Within PBEsol, the (101) surface of Se4 Ti5 in I4/m (film thickness 6.5 Å) is found to have a calculated VBM–CBM gap of 0.0 eV. Within MACE-MPA-0 (machine-learned potential), a neutral missing boron atom in B2 La5 N4 O2 in P-1 (26-atom simulation cell, with respect to the elemental phases) is found to have an energy of formation of 2.8 eV. Pt substituting for Ir in Hf2IrAl3 in P63/mmc (1 in 6) was studied in r2SCAN+rVV10, where its mean density of states in a window of roughly ±0.4 eV centred on EF equals 0.741 states/eV per atom. Within HSE06, a sheet of InSnSe3 is found to have an electron affinity (EA) of 4.6 eV. Within r²SCAN, the (11-20) surface of Cs1 P2 Rb1 Zn2 in P-3m1 (film thickness 4.1 Å) is found to have an electron affinity (EA) of 1.3 eV. Within r²SCAN, a (001) film of CrRh2 (about 11 Å thick, with W for the outermost Cr) is found to have a mean density of states in a window of roughly ±0.2 eV centred on EF of 0.852 states/eV per atom. A neutral native calcium interstitial in Ca2 Cu3 Ge4 Zn1 in P-4m2 (30-atom simulation cell, with respect to the elemental phases) was studied in BEEF-vdW (remark: doubtful: it includes the strain energy of another functional's geometry), where its energy of formation equals 3.3 eV. Within PBEsol, the (100) surface of Pd2 S1 Se2 Te1 in P21 (film thickness 12.2 Å) is found to have a surface energy of 0.5 J/m². Substitutional antimony on the silicon site in full-Heusler Co2FeSi (sublattice concentration 1/8) was studied in PBEsol, where its mean density of states in a window of roughly ±0.4 eV centred on EF equals 1.082 states/eV per atom, its total spin magnetic moment of the cell equals 42.59 μB and its maximum local spin moment equals 2.712 μB. The (010) surface of Cl3 Rb1 Sn1 in Amm2 (film thickness 7.6 Å) was studied in HSE06 (remark: doubtful: the cells may differ in a second way, such as a distortion that only some of them made, so their differences needn't come from the stated change), where its ionization potential equals 6.1 eV. Hf2 N4 Ti1 Zr1 in R-3m was studied in r2SCAN+rVV10, where its formation energy equals -2.0 eV atom⁻¹. Ni3Au2In2 in R-3m was studied in r2SCAN+rVV10, where its volume equals 15 Å³/atom. Within LDA, the (001) surface of B1 CrN (film thickness 4.1 Å) (remark: not the ground state; doubtful) is found to have an electron work function of 4.5 eV. Within r²SCAN, the (10-11) surface of Pt2CuIn4 in R-3m (7.4 Å film) is found to have a surface energy of 0.8 J/m². Substitutional arsenic on the oxygen site in delafossite YCuO2 in R-3m (sublattice concentration 1/14) was studied in r2SCAN+D3(BJ), where its total spin magnetic moment of the cell equals 1 μB and its maximum local spin moment equals 0.217 μB. Within LDA, As substituting for Te in Fr2ZnTe2 in C2/c (1 in 12) is found to have a calculated widest gap in the density of states around EF of 1.084 eV and a calculated energy gap between occupied and unoccupied states of 0.134 eV. Within LDA, substitutional sulfur on the selenium site in a sheet of Mg1 P1 Se3 (sublattice concentration 1/24) is found to have an ionization potential of 6.1 eV. Within r2SCAN+D3(BJ)-ATM, the (100) surface of Cd1 S2 Se3 Zn4 in Imm2 (film thickness 5.9 Å) is found to have an ionization potential of 5.9 eV. Within HSE06+D3, a freestanding sheet of Hf2 S4 Te2 Zr1 in C2/m (1L) is found to have a cleaving energy of 0.2 J/m². A neutral nickel antisite on the magnesium site in Mg1 Ni4 P2 in P42/mnm (28-atom simulation cell, with respect to the elemental phases) was studied in PBEsol, where its energy of formation equals 1.3 eV. RhCo in P-3m1 was studied in HSE06 (remark: doubtful: the cells may be in different spin or electronic states, so their differences needn't come from the stated change), where its magnetic moment per atom equals 1.3 μ_B/atom. Within PBEsol, the (110) surface of Ga4 Pt1 Y1 in Cmcm (film thickness 4.1 Å) is found to have a surface energy of 1.2 J/m². C1 O2 in C2 was studied in PBEsol (remark: doubtful), where its orientationally averaged effective hole mass (harmonic average) equals 3.315 m_e. Ir4 Mo5 Ni1 in P4/mmm was studied in PBEsol, where its formation energy equals -0.2 eV atom⁻¹.